First-principles data

Crystal, Symmetry, System, Method, Remark, Result
substitutional phosphorus impurity on a host site 2.2 Å below the stepped (211) face of rhodium, -, -, rev-vdW-DF2, -, height of P above the clean surface's top atoms -2.13 Å; displacement of P from the lattice site 0.36 Å; distance from P to the nearest Rh 2.41 Å; Bader charge of P 0.14 e; largest displacement of a host atom 0.15 Å
amorphous indium gallium zinc oxide with an atomic ratio of In:Ga:Zn = 5:1:6, -, "O atom (bonded to 3 In and 1 Zn; to 2 In and 1 Zn without the defect; 2.79 Å from the defect) at interstitial H (charge -1; as a hydroxyl; nearest metals Zn at 2.1 Å, In at 2.4 Å, Zn at 2.5 Å, Zn at 2.6 Å and Zn at 2.9 Å)", LAK on r²SCAN geometries, "such values missed their lab check; a learned potential made the glass; the structure isn't a minimum in HSE06; it may ionize in a larger cell; metals trap two of the electrons, and in HSE06 such forms are almost never as stable as charge +1; includes a lasting rearrangement of the glass", quadrupole coupling C_Q of ¹⁷O -1.41 MHz
"Σ3 (112) symmetric tilt grain boundary about the [1-10] axis in CsCl-type RuAl, with an interstitial C", -, boundary loaded with 2.29 solute atoms per nm², PBEsol + Landauer transport, the same calculation in r2SCAN missed its lab check on pure metals' clean boundaries, specific resistance added to the clean boundary's 0.197 fΩ m²; specific resistance 0.819 fΩ m²; mean electron reflection probability 52.8 %; Landauer conductance per area 0.6446 ×10¹⁵ S/m²
"O vacancy plus 2 H near the a-SiO2/a-InGaZnO4 heterointerface, model 2", -, "a-SiO2 side of interface 1, d = 1.7 Å", hybrid DFT (HSE06), one site in one model; the passivant doesn't stay bonded at the defect; includes a wider rearrangement of the stack; an unsure charge correction; its depth differs with its charge; this method missed its lab check, transition level above valence band of amorphous InGaZnO4 (+4/0) 2.38 eV
"H-terminated Si(100)-(2×1), one H per surface dimer atom", -, "reaction [C4H9O3P]H* + MoO2Cl2 → [C4H9O3P]MoO2Cl* + HCl at a full inhibitor layer of butylphosphonic acid (bound by BuPO3H2 + H* → PC4H10O3* + H2; 5.1 per nm²), supercell area of 1.18 nm²", r²SCAN+rVV10, not checked against measurements; a chelated product may be lower, reaction energy (from the separated reactants to the separated products) 1.63 eV
transition state of the gas-phase reaction Si(CH3)3(NHSi(CH3)3) + cyclo[CH2SiH2CH2SiH2] → Si(CH3)3(CH2SiH2CH2SiH2NHSi(CH3)3), -, singlet path; second reactant: a molecular model of a carbosilane ring of two Si; surface modeled: a low-k organosilicate, ωB97X-D3(BJ), -, Si-N distance (breaking bond) 1.87 Å; Si-N Mayer bond order (breaking bond) 0.73; Si-C distance (breaking bond) 2.54 Å; Si-C Mayer bond order (breaking bond) 0.33; Si-C distance (forming bond) 2.57 Å; Si-C Mayer bond order (forming bond) 0.39
V_N at a (21-30) 180° domain wall in wurtzite AlN, -, "IDB* with kinks every 2½ cells, wall stepping by motion of these kinks, +4% biaxial strain perpendicular to the polar axis, charge state +1, one defect per 83 Å² of wall area", r²SCAN+rVV10, "not checked against measurements; uncorrected for its images' field, which can attract the wall", binding energy to the wall (positive if they attract) 0.160 eV; size of its energy difference between the two domains 0.000 eV
the Σ3 (111)[1-10] symmetric tilt grain boundary in fcc Cu, -, -, DFT (r2SCAN), not checked against measurements, work of separation 3.15 J/m²
transition state in the aqueous cleavage of the Si-H bond of Si(SiH3)3-H (a cluster model of silicon) by H3PO4, -, "3 further explicit waters, etchant at 1 mol/L, direct path with no adduct; at this point: Si-O forms, Si-H breaks and 2 H transfers", B3LYP-D4/C-PCM, -, Si-H distance (bond to the leaving group) 1.762 Å; magnitude of the imaginary frequency 654 cm-1; Si-O distance (forming bond) 1.874 Å; angle between the forming bond and the bond to the leaving group 177 degrees
amorphous indium gallium zinc oxide with an atomic ratio of In:Ga:Zn = 10:1:1, -, "In atom (bonded to 5 O; 2.59 Å from the defect) at an O vacancy (charge +2; the missing O was bonded to 4 In; nearest metals In at 2.1 Å, In at 2.4 Å, In at 2.6 Å, In at 2.6 Å and Zn at 3.4 Å)", DFT (r2SCAN), "such values missed their lab check, which had only other elements; a learned potential made the glass", quadrupole coupling C_Q of ¹¹⁵In -378 MHz; field-gradient asymmetry η 0.22
"(111)-oriented CoSi2 with a bare surface ending in the atomic planes Si, Co, Si", -, "surface Co atom (bonded to H and 7 Si; 0.5 Å below the adsorbate-free surface's top heavy atom) beside adsorbed atomic H, adsorbed at an areal density of 0.91/nm²", RPBE ΔSCF on r²SCAN+rVV10 geometries, "its lab check passed, but had no case like this", core-level Co 2p3/2 binding-energy shift (relative to the substrate's own line) -0.14 eV
amorphous indium gallium zinc oxide with an atomic ratio of In:Ga:Zn = 1:2:1, -, "O atom (neighbours Ga at 1.93 Å (which has 4 O), Ga at 2.02 Å (4 O), Zn at 2.07 Å (5 O), In at 2.30 Å (5 O); 2.9 Å from the defect) at an O vacancy (charge +2; the missing O was bonded to 2 Ga and 1 Zn; nearest metals Zn at 2.2 Å, Ga at 2.3 Å, Ga at 2.6 Å, Zn at 3.3 Å and Zn at 3.5 Å)", LAK on r²SCAN geometries, such values missed their lab check; a learned potential made the glass, quadrupole coupling C_Q of ¹⁷O 3.16 MHz; field-gradient asymmetry η 0.48
surface-bound TaI4 on silicon-terminated TaSi2(10-12), -, -, optB88-vdW//rev-vdW-DF2, the same calculation in rev-vdW-DF2 missed its lab check on binding energies, harmonic free energy of adsorption at 10 Pa (200 °C) -2.12 eV; harmonic free energy of adsorption at 10 Pa (300 °C) -1.83 eV; harmonic free energy of adsorption at 10 Pa (400 °C) -1.54 eV
amorphous In-Ga-Zn oxide (In:Ga:Zn = 4:2:3), -, "O atom (of a hydroxyl; neighbours In at 2.11 Å (which has 6 O), In at 2.24 Å (6 O); H at 0.983 Å; 0.98 Å from the defect) at interstitial H (charge -1; as a hydroxyl; nearest metals In at 2.4 Å, In at 2.5 Å, Ga at 2.9 Å, Ga at 2.9 Å and In at 3.1 Å)", DFT (r2SCAN), "such values missed their lab check; a learned potential made the glass; it may ionize in a larger cell; metals trap two of the electrons, and in HSE06 such forms are almost never as stable as charge +1; includes a lasting rearrangement of the glass", quadrupole coupling C_Q of ¹⁷O 6.07 MHz; field-gradient asymmetry η 0.69
low-density a-InGaZnO4 model with ρ = 4.75 g·cm⁻³, -, "Ga atom (neighbours O at 1.80, 1.86 and 1.97 Å; H at 1.56 Å; nearest metal Zn at 2.78 Å; 1.56 Å from the defect) at interstitial H (charge -1; as H on metal; nearest metals Ga at 1.6 Å, Zn at 2.4 Å, Ga at 3.3 Å, Zn at 3.4 Å and Zn at 3.5 Å)", HSE06 on r²SCAN geometries, such values missed their lab check; a learned potential made the glass; usually not the lowest form at this charge, quadrupole coupling C_Q of ⁷¹Ga 29.6 MHz; field-gradient asymmetry η 0.53
amorphous indium gallium zinc oxide with an atomic ratio of In:Ga:Zn = 2:1:1, -, "Zn atom (bonded to 4 O; 3.16 Å from the defect) at an O vacancy (charge +2; the missing O was bonded to 2 In and 1 Zn; nearest metals In at 2.2 Å, Zn at 2.4 Å, In at 2.4 Å, In at 3.1 Å and Zn at 3.2 Å)", DFT (r2SCAN), such values missed their lab check; a learned potential made the glass, quadrupole coupling C_Q of ⁶⁷Zn 48.4 MHz; field-gradient asymmetry η 0.18
hydrogenated amorphous silicon carbon nitride (SiCN:H) with 39 at.% H (model composition Si36N22C28H54), -, "reaction Si-H + H2 → Si-H + H2 of one molecule with one Si-H bond, at a representative 1.49 Å Si–H bond, with the attacked Si coordinated by 1 H, 1 N and 2 C, and the leaving H by 1 Si", transition-state theory on r²SCAN+rVV10, not checked against measurements; the glass is a bond-switching model; other bonds change too; no tunnelling or back reaction, "log10 of the prefactor in s⁻¹ (including the zero-point term, 900 °C) 12.1"
hydroxylated low-quartz SiO2(0001) with 9.7 geminal Si-OH per nm², -, "etch step (*O)SiF3 + HF(g) → *OH + SiF4(g) (HF breaking the last Si-O back bond; once the site has reacted with 1 HF), cell area 1.44 nm²", transition-state theory on ωB97M-V//r²SCAN+rVV10, r2SCAN+rVV10 missed its lab check on barriers; a higher saddle may lie on the way, "log10 of the rate of crossing the barrier in s⁻¹ (from the gas at 1 Torr, per free site, 25 °C) -16.1; log10 of the rate of crossing the barrier in s⁻¹ (from the gas at 1 Torr, per free site, 250 °C) -8.6; log10 of the rate of crossing the barrier in s⁻¹ (from the gas at 1 Torr, per free site, 600 °C) -4.5; log10 of the rate constant of crossing the barrier in s⁻¹ (from the adsorbed state, 25 °C) -12.9; log10 of the rate constant of crossing the barrier in s⁻¹ (from the adsorbed state, 250 °C) -2.4; log10 of the rate constant of crossing the barrier in s⁻¹ (from the adsorbed state, 600 °C) 3.2"
clean (0001) surface of ruthenium, -, "reaction HfCp(NMe2)3 → C11H22HfN3* + H* (by C-H scission; HfCp(NMe2)3 = (cyclopentadienyl)tris(dimethylamido)hafnium) at a full inhibitor layer of butylamine (bound by BuNH2 → C4H10N* + ½ H2; 2.5 per nm²), less one molecule per cell,, 1.57 nm² supercell, gas pressure 10 Pa", transition-state theory on rev-vdW-DF2//r²SCAN+rVV10, not checked against measurements; an unconfirmed saddle; with estimated vibrations, Arrhenius activation energy of the reaction from the adsorbed state (250 °C) 0.73 eV; log10 of the rate constant of the reaction from the adsorbed state in s⁻¹ (250 °C) 6.0; log10 of the reverse rate constant in s⁻¹ (250 °C) 7.0; log10 of the reaction probability per collision (250 °C) -0.6
hydrogen–barium neutral-atom pair in isolation, -, "state: lowest found, energy reference: free atoms", scalar-relativistic Hartree-Fock, not checked against measurements, interaction energy (1.2 Å apart) 7.535 eV; interaction energy (1.3 Å apart) 4.896 eV; interaction energy (1.4 Å apart) 2.999 eV; interaction energy (1.5 Å apart) 1.604 eV; interaction energy (1.6 Å apart) 0.570 eV; interaction energy (1.8 Å apart) -0.755 eV
disordered RuO2 adlayer on Ru(0001) with surface OH coverage of 3.8 per nm² (model of native RuOx on Ru), -, "bis(ethylcyclopentadienyl)ruthenium adsorbed on a full inhibitor layer of (dimethylamino)trimethylsilane (bound by SiMe3(NMe2) + H* → SiC3H9* + C2H7N; 2.5 per nm²), less one molecule per cell,, supercell area of 1.57 nm²", rev-vdW-DF2//r²SCAN+rVV10, not checked against measurements; its electronic state is in doubt; one patch of a glass that a learned potential made, molecular adsorption energy (negative if bound) -0.76 eV
chlorine–silver neutral-atom pair in isolation, -, "state: lowest found, energy reference: free atoms", scalar-relativistic LDA, not checked against measurements, interaction energy (1.2 Å apart) 41.96 eV; interaction energy (1.3 Å apart) 25.88 eV; interaction energy (1.4 Å apart) 15.25 eV; interaction energy (1.5 Å apart) 8.176 eV; interaction energy (1.6 Å apart) 3.495 eV; interaction energy (1.8 Å apart) -1.494 eV
Nb, "Im-3m, cubic", "under (110)[1-11] shear, all other stress components relaxed", DFT (r2SCAN), -, true shear stress (at 1.4% shear strain) 0.27 GPa
CF3COOH adsorbed on β-Si3N4(0001) with 6.0 NH2 and 6.0 NH per nm², -, "coverage 0.67 per nm², reacted: split into C2O2F3 (unbound) and H (on N), 1 O-H bond opened", rev-vdW-DF2//r²SCAN+rVV10, not checked against measurements, reactive adsorption energy from the gas (negative if exothermic) -1.11 eV